Computed values

Formula	System	Functional	Remark	C_Q(¹¹⁵In) [MHz]
amorphous InGaZnO4 cooled from the melt at 270 K/ps	In atom (bonded to 5 O and 1 H; to 5 O without the defect; 1.80 Å from the defect) at interstitial H (charge -1; as H on metal; nearest metals Zn at 1.7 Å, In at 1.8 Å, Zn at 2.9 Å, Ga at 3.2 Å and In at 3.4 Å)	HSE06 on r2SCAN geometries	such values missed their lab check, which had only other elements; a learned potential made the glass; usually not the lowest form at this charge; includes a lasting rearrangement of the glass; the sign means little, as η is near 1	300